We ran PET-MAD-S 1.6 (machine-learned potential) on CaIn4Bi2 in C2/m and found that its cell volume per atom is 28.7 Å3/atom. We ran WC on CsVOBr2Cl2 in C2 (remark: doubtful: the cell and its end members may not have kept one structure) and found that its energy of mixing ΔE_mix (reference states: CsVOCl4 and CsVOBr4, both in space group C2) is -0.357 meV atom⁻¹. When Mg2Zn2S3Te in Amm2 is calculated with DFT (r2SCAN), the hole conductivity effective mass (directional harmonic mean) is 0.454 m₀. When Ti4Fe in I4/m (biaxially strained by -0.8% in the (001) plane) is calculated with DFT (PBEsol), the cell volume per atom is 14.7 Å3/atom. When BaSrNBr in R3m is calculated with hybrid DFT (HSE06), the cell volume per atom is 26.5 Å3/atom. When GaSe in C2/m is calculated with DFT-LDA, the computed energy gap is 1.06 eV. When GaSe (hexagonal layered) is measured, the band gap is 2.03 eV (direct). When ScNbB2 in Amm2 is calculated with hybrid DFT (HSE06), the density of states within about 0.2 eV of the Fermi energy is 0.320 states/eV per atom and the average vF is 5.554 10⁵ m/s. We ran DFT (PBEsol) on Eu4SeTe3 in R-3m and found that its lowest Γ-point phonon frequency excluding acoustic modes (imaginary reported as negative) is 51.82 cm-1. When SrCaAg3In in Cm is calculated with GAM, the density of states within about 0.4 eV of the Fermi energy is 0.557 states/eV per atom and the energy of mixing ΔE_mix (reference states: Sr2Ag3In and Ca2Ag3In, both in space group Cm) is 5.330 meV atom⁻¹. When CsNa2RhCl6 in R-3 (at 6 GPa) is calculated with hybrid DFT (HSE06), the computed Eg (direct) is 3.768 eV. We ran DFT (PBEsol) on TiSiO4 in Pnc2 and found that its cell volume per atom is 8.9 Å3/atom. When Nb2Fe in P-3m1 (fixed Nb2Ru cell) is calculated with DFT-LDA, the net magnetization is 0.00 μB/atom.